First-principles data

| Crystal | Functional | Result |
|---|---|---|
| CN on the C face of 3C-SiC(111) at +2.5% strain | VASP (PBE) | grafting energy 0.910 eV per site; ionisation potential 11.0 eV; electron affinity 9.77 eV |
| (111)-oriented silicon with 66.7% H and 33.3% Cl surface coverage at −1% strain | VASP (PBE) | grafting energy -0.220 eV per site; electron affinity 4.63 eV |